Computed values

Q: What does r2SCAN meta-GGA give for a Zn atom (bonded to 3 O; to 4 O without the defect; 3.86 Å from the defect) at interstitial H (charge -1; as a hydroxyl; nearest metals Ga at 2.4 Å, Zn at 2.5 Å, Zn at 2.5 Å, In at 2.6 Å and In at 3.1 Å) in InGaZnO4 (amorphous, low density, 5.24 g/cm³) (remark: not checked against measurements; a learned potential made the glass; metals trap two of the electrons, and in HSE06 such forms are almost never as stable as charge +1; includes a lasting rearrangement of the glass; without the cell's charged background, about 0.2 eV higher per unit of positive charge; with the core hole its sign may differ)?
A: The initial-state ΔBE(Zn 1s) vs. the Zn mean in the defect-free film is 0.79 eV and the defect-induced initial-state shift in the Zn 1s binding energy of the same atom is 0.68 eV.